(Zn, Zr)-codoped w-AlN with Zn on 4.17% and Zr on 4.17% of cation sites, no applied stress, one SQS realization with cell contents Al$_{44}$Zn$_{2}$Zr$_{2}$N$_{48}$ by r2SCAN+rVV10 -> √(C$_{33}$^D/ρ) 10.38 km s⁻¹
bare NiSi(010), in the setting Pnma, whose b is the shortest axis, Si atom (bonded to 3 Cl and Si; one of 2 alike) of intact adsorbed Si2Cl6, coverage 0.89 per nm² by PBEsol ΔSCF on r2SCAN+rVV10 geometries (remark: not checked against measurements; the thin slab distorts; the surface is metastable, as it has a lower form; at best metastable, as a reacted form is lower) -> ΔBE(Si 2p3/2) vs. Si bonded to 3 Cl and Si in Si$_{2}$Cl$_{6}$(g) after adding Φ of the adsorbate-free surface -1.44 eV
SiHN(CH$_{3}$)$_{2}$ adspecies on the Si termination of C54 TiSi$_{2}$(111) by RPBE//rev-vdW-DF2 (remark: the same calculation in rev-vdW-DF2 missed its lab check) -> ΔE$_{f}$ [CH$_{4}$(g)/NH$_{3}$(g)/SiH$_{4}$(g)/H$_{2}$(g) reference] 1.88 eV
single N-for-O substitution in an amorphous oxide with cation composition In:Ga:Zn = 5:1:3, O site, original bond lengths 2.10 Å (Zn) and 2.10, 2.12, 2.33 Å (In) by HSE06 hybrid DFT (remark: a learned potential made the glass; not checked against measurements, and a related check on crystals missed; a single hole may be bound too weakly; one site in one model) -> (+1/0) level's depth below the conduction band minimum 0.93 eV, (0/-1) level's depth below the conduction band minimum 0.98 eV, (+1/0) level relative to the valence band maximum 1.33 eV, (0/-1) level relative to the valence band maximum 1.28 eV